Calculated properties

## V9GaGeSi [Pmm2]
r2SCAN results
closest V–V contact distance: 2.31 Å
shortest V–Si distance: 2.59 Å
shortest V–Ga distance: 2.64 Å
shortest V–Ge distance: 2.64 Å